{"compound": "vacancy-ordered double perovskite Rb2SeBr6", "space_group": "Fm-3m", "system": "at 2 GPa", "method": "DFT-PBEsol", "remark": "doubtful", "hole effective mass mh* harmonically averaged over directions [mₑ]": 0.835}
{"compound": "Al2TiO5", "space_group": "Pnnm", "system": "at 5 GPa", "method": "DFT-PBEsol", "remark": "doubtful", "hole effective mass mh* harmonically averaged over directions [mₑ]": 3.430}
{"compound": "ordered Cd0.375Hg0.25Zn0.375S", "space_group": "P3m1, trigonal", "system": "-0.5% uniaxial strain along [0001]", "method": "DFT (r2SCAN)", "hole effective mass mh* harmonically averaged over directions [mₑ]": 0.390, "strain energy per atom [meV atom⁻¹]": 0.185, "uniaxial stress (tension positive) [GPa]": -0.438}
{"compound": "Rb2InGaAs2O", "space_group": "Cm, monoclinic", "system": "at 3 GPa", "method": "DFT (r2SCAN)", "hole effective mass mh* harmonically averaged over directions [mₑ]": 0.439}
{"compound": "W3S2Se2Te2", "space_group": "P3m1, trigonal", "system": "at 1 GPa", "method": "TASK", "hole effective mass mh* harmonically averaged over directions [mₑ]": 0.967}
{"compound": "Pb2ScBiSn2O9", "space_group": "Cmmm, orthorhombic", "method": "OFR2", "remark": "doubtful", "hole effective mass mh* harmonically averaged over directions [mₑ]": 1.492}
{"compound": "C6H4Br2S", "space_group": "P21/c, monoclinic", "system": "at 0.5 GPa", "method": "r2SCAN+D3(BJ)", "hole effective mass mh* harmonically averaged over directions [mₑ]": 2.177}
{"compound": "Ga2Si2O7", "space_group": "C2/m", "system": "-3.6% uniaxial strain along [001]", "method": "DFT (LDA)", "hole effective mass mh* harmonically averaged over directions [mₑ]": 1.475}